Simulation summary

single manganese solute atom on a substitutional site 4.1 Å below the (111) surface of copper / rev-vdW-DF2 / height of Mn above the clean surface's top atoms -4.12 Å / displacement of Mn from the lattice site 0.02 Å / distance from Mn to the nearest Cu 2.56 Å / Bader charge of Mn 0.54 e / change in the slab's magnetic moment 3.7 μB / largest displacement of a host atom 0.04 Å
single manganese solute atom on a substitutional site 2.1 Å below the (0001) surface of ruthenium / rev-vdW-DF2 / height of Mn above the clean surface's top atoms -2.04 Å / displacement of Mn from the lattice site 0.02 Å / distance from Mn to the nearest Ru 2.52 Å / Bader charge of Mn 0.49 e / change in the slab's magnetic moment 0.7 μB / largest displacement of a host atom 0.05 Å
single manganese solute atom on a substitutional site 2.4 Å below the (111) surface of aluminum / rev-vdW-DF2 / height of Mn above the clean surface's top atoms -2.43 Å / displacement of Mn from the lattice site 0.05 Å / distance from Mn to the nearest Al 2.76 Å / Bader charge of Mn -0.39 e / change in the slab's magnetic moment 2.8 μB / largest displacement of a host atom 0.08 Å
substitutional manganese impurity on a host site 0.7 Å below the stepped (321) face of molybdenum / rev-vdW-DF2 / height of Mn above the clean surface's top atoms -0.83 Å / displacement of Mn from the lattice site 0.08 Å / distance from Mn to the nearest Mo 2.54 Å / Bader charge of Mn 0.04 e / change in the slab's magnetic moment 2.3 μB / largest displacement of a host atom 0.05 Å